| crystal | system | method | remark | reaction energy (each species adsorbed separately) [eV] |
|---|---|---|---|---|
| splitting of CHCCCHCHC* into CCHCHC* and CHC* on the (211) face of rhodium with preadsorbed oxygen at 5.6 × 10¹⁴ cm⁻² | 1.07 nm² cell | optB88-vdW//rev-vdW-DF2 | not checked against measurements; the layer rearranges into a higher form than its reference, and a lower one may exist; the search may have missed a lower arrangement of the layer | -0.43 |
| splitting of surface-bound PF<sub>3</sub> into surface-bound PF<sub>2</sub> and one fluorine adatom on the nickel/silicon-terminated (010) face of NiSi (b the shortest axis, c the longest) | - | rev-vdW-DF2 | not checked against measurements | -1.08 |